First-principles data

OH-functionalized amorphous SiO2 at 4.1 OH/nm², etch step (*O)Si(OH)3 + H3PO4(g) → *OH + Si(OH)3(OPO(OH)2)(g) (H3PO4 breaking the last Si-O back bond; once the site has reacted with 2 H2O), initial coordination shell of the reacting Si: 4 O at 1.61, 1.61, 1.63 and 1.65 Å, scissile bond 1.63 Å, supercell area 1.45 nm²; r2SCAN+rVV10 (remark: one patch of a glass that a learned potential made; one site of one small amorphous model; the surface is metastable, as it has a lower form); Si-O distance at the transition state (a bond that the reaction forms) 1.69 Å; O-H distance at the transition state (a bond that the reaction forms) 1.33 Å; scissile O–H bond length in the transition structure 1.12 Å; scissile Si–O bond length in the transition structure 2.08 Å; lower limit of the transition-state imaginary vibrational frequency 267 1/cm